Fr3Sb (space group P63/mmc) by r2SCAN+rVV10 -> Bader partial charge averaged over Fr sites 0.60 e, Bader partial charge averaged over Sb sites -1.81 e
Ti6TaFe5 (space group Immm) by DFT (r2SCAN) -> Bader partial charge averaged over Ti sites 1.13 e, Bader partial charge averaged over Ta sites -0.74 e, Bader partial charge averaged over Fe sites -1.21 e